(101) face of α-cristobalite (SiO₂) bearing 4.9 single silanols (≡Si–OH) per square nanometre, reaction Ga-O-H* + Sn(NMe2)4 → Ga-O-Sn(NMe2)3* + HNMe2 (next cycle's ligand exchange; following O-H* + GaMe3 → O-GaMe2* + CH4 and then O-GaMe2* + H2O → O-GaMe(OH)* + CH4 and then O-GaMe(OH)* + H2O → O-Ga(OH)2* + CH4; the grafted Ga is bonded to one O and one OH of the surface), 1.63 nm² surface cell by rev-vdW-DF2//r²SCAN+rVV10 (remark: r2SCAN+rVV10 missed its lab check on barriers; a barrierless path may exist; a lower path may exist; the starting surface has a lower form) -> activation barrier (from the adsorbed state) 0.34 eV, transition-state energy (relative to the separated reactants) -1.52 eV, reverse barrier (from the adsorbed products) 0.97 eV, overall barrier (largest rise from any state to a later one, desorption included) 1.11 eV
β-Si3N4(0001) with 6.0 NH2 and 6.0 NH per nm², etch step (*N)2(*NH)SiH + H2O(g) → (*N)2SiH(OH)···*NH2 (H2O adding across the Si-N back bond (to *NH)), 1.50 nm² cell by HSE06-D3(BJ)//r²SCAN+rVV10 (remark: r2SCAN+rVV10 missed its lab check on barriers) -> activation barrier (from the adsorbed state) 1.76 eV
otherwise H-covered Ge(001)-2×1, reaction AsCl3(g) → AsCl2* + Cl* (dissociative adsorption) at the two atoms of one dimer (bare Ge and bare Ge), 2.56 nm² cell by r²SCAN+rVV10 (remark: this method missed its lab check on barriers; a barrierless path may exist) -> activation barrier (from the adsorbed state) 0.06 eV, transition-state energy (relative to the separated reactants) -0.59 eV, reverse barrier 1.91 eV, overall barrier (largest rise from any state to a later one) 0.06 eV
F/Si(100)-(2×1) with F-Si-Si-F dimers, etch step (*Si)2(*SiF)SiF + H2O(g) → (*Si)2SiF(OH) + *SiHF (H2O breaking the Si-Si dimer bond), 1.18 nm² supercell by RPBE//r²SCAN+rVV10 (remark: r2SCAN+rVV10 missed its lab check on barriers) -> activation barrier (from the adsorbed state) 1.23 eV
dimer-reconstructed (100) face of Si₀.₅Ge₀.₅ with OH bound to each dimer's silicon atom and H to its germanium partner, alternating sides along the row, etch step (*Ge)2(*GeH)Si(OH) + H2O(g) → (*Ge)2Si(OH)2 + *GeH2 (H2O breaking the Si-Ge dimer bond), central Si with r(Si–O) = 1.66 Å and r(Si–Ge) = 2.39, 2.39, 2.46 Å before reaction, scissile bond 2.46 Å, A_cell = 1.22 nm² by RPBE//r²SCAN+rVV10 (remark: r2SCAN+rVV10 missed its lab check on barriers; one random arrangement of the alloy) -> activation barrier (from the adsorbed state) 1.51 eV, transition-state energy (relative to the separated reactants) 1.23 eV, reverse barrier 1.49 eV